DFT results

crystal & symmetry & method & remark & total magnetic moment per atom [μB/atom] \\
\hline
TaMnIr2 & P4/mmm & HSE06 & doubtful: it relaxed to a cell whose proportions differ from the given one's by over 8% & 1.00 \\